First-principles data

ScTi(BO3)2 in P21/c, No. 14 (temperature: 300, grain: 20) was studied in r2SCAN (remark: without scattering by spins), where its lattice contribution to the thermal conductivity at room temperature, maximized over direction (Boltzmann equation, r2SCAN functional) equals 16.17 W/m·K, its isotopically pure average lattice thermal conductivity at room temperature (r2SCAN, BTE) equals 15.64 W/m·K, its r2SCAN phonon thermal conductivity in the a direction at room temperature from Boltzmann transport theory equals 14.83 W/m·K, its κ_ph(300 K) parallel to b from the Peierls–Boltzmann equation at the r²SCAN level equals 16.03 W/m·K and its lattice thermal conductivity along the c axis at room temperature (BTE, r2SCAN) equals 14.91 W/m·K.